Simulation summary

vdW-DF2 predicts that Ga5N4P in I-4m2 has a density of states within about 0.2 eV of the Fermi level of 0.058 states/eV per atom.

EV93 gives Co4Cu5Ni in P2/m (+0.8% strain applied along the [100] axis) a density of states within about 0.2 eV of the Fermi level of 0.934 states/eV per atom, a spin polarisation near the Fermi level of -64.17 % and a largest spin moment on one atom of 1.773 μB.

DFT-HSE06 gives AlB2-type BaGa2 a density of states within about 0.2 eV of the Fermi level of 0.457 states/eV per atom and a mean Fermi velocity of 4.160 10⁵ m/s.

rSCAN gives TiCu2Ga in Fm-3m a density of states within about 0.2 eV of the Fermi level of 0.390 states/eV per atom and a mean Fermi velocity of 5.372 10⁵ m/s.

WC predicts that LiBi in P63/mmc (remark: doubtful) has a density of states within about 0.2 eV of the Fermi level of 0.394 states/eV per atom.

BEEF-vdW gives Lu2CuN3 in Immm (lattice parameters set to La2CuN3 values) a density of states within about 0.2 eV of the Fermi level of 0.540 states/eV per atom.

v2-sregTM gives Ni2SSe2 in R-3m (under 3 GPa) a density of states within about 0.2 eV of the Fermi level of 0.613 states/eV per atom.

DFT-PBEsol predicts that CaScSeS in R3m has a density of states within about 0.2 eV of the Fermi level of 0.431 states/eV per atom and a mean Fermi velocity of 4.939 10⁵ m/s.

DFT-PBEsol predicts that Fe3AlB4 in Pmmm has a density of states within about 0.2 eV of the Fermi level of 0.539 states/eV per atom, a spin polarisation near the Fermi level of -35.53 %, a largest spin moment on one atom of 1.145 μB, a magnetocrystalline anisotropy (positive for an easy axis) of 0.016 meV/atom, a magnetocrystalline anisotropy per volume (positive for an easy axis) of 0.320 MJ/m³ and an orbital moment of the most magnetic element of 0.002 μB.

rev-vdW-DF2 predicts that FeAs in I41md has a density of states within about 0.2 eV of the Fermi level of 0.527 states/eV per atom, a mean Fermi velocity of 3.285 10⁵ m/s, a spin polarisation near the Fermi level of -12.86 % and a largest spin moment on one atom of 1.392 μB. Experiment gives FeAs (MnP type, Pnma) an ordered moment of 0.5 μB (for Fe, double-helical spin order).

TM predicts that KZrCl3 in P63/mmc (on the lattice of KTiCl3) (remark: doubtful) has a density of states within about 0.2 eV of the Fermi level of 0.427 states/eV per atom.

SOGGA gives BaIrSn in P4/nmm a density of states within about 0.2 eV of the Fermi level of 0.668 states/eV per atom.